{"formula": "CaGa₄", "sg": "No. 139", "case": "(100)-oriented surface, 13.0-Å-thick slab", "xc": "r2SCAN+D3(BJ)-ATM", "calculated band-gap energy [eV]": 0.0}
{"formula": "NbRuCu", "sg": "No. 107", "xc": "HSE06", "calculated band-gap energy [eV]": 0.0}
{"formula": "Fr₃Cu₃Sb₂", "sg": "No. 166", "xc": "HSE06", "calculated band-gap energy [eV]": 1.8}
{"formula": "NaGaSe₂", "sg": "No. 122", "xc": "evGW0@r2SCAN", "calculated band-gap energy [eV]": 3.5}
{"formula": "Ta5Ru", "sg": "Cmmm", "case": "(010) surface, 6.8 Å film", "xc": "LDA", "calculated band-gap energy [eV]": 0.0}
{"formula": "ordered W₀.₆Mo₀.₄S₁.₄Se₀.₆", "sg": "No. 8", "xc": "HISS+SOC", "calculated band-gap energy [eV]": 1.5}
{"formula": "monoclinic ZnAs₂", "case": "(001)-oriented surface, 11.7-Å-thick slab", "xc": "SCAN+rVV10", "calculated band-gap energy [eV]": 0.4, "lab value": "bulk ZnAs2 (P21/c): band gap 0.9 eV (298 K)"}
{"formula": "rock-salt LaN", "xc": "HISS", "calculated band-gap energy [eV]": 1.0}
{"formula": "Ru₂AgCu₃", "sg": "No. 38", "case": "(010)-oriented surface, 7.5-Å-thick slab", "xc": "HSE06", "calculated band-gap energy [eV]": 0.0}
{"formula": "BaLaNO", "sg": "No. 160", "case": "(112̄0)-oriented surface, 5.7-Å-thick slab", "xc": "r2SCAN", "calculated band-gap energy [eV]": 1.0}
{"formula": "Y3PtGa3Sn2", "sg": "P-62m", "case": "(10-10) surface, 18.8 Å film", "xc": "HSE06", "calculated band-gap energy [eV]": 0.0}
{"formula": "K2SnF6", "sg": "P-3m1", "xc": "TPSS", "calculated band-gap energy [eV]": 5.5}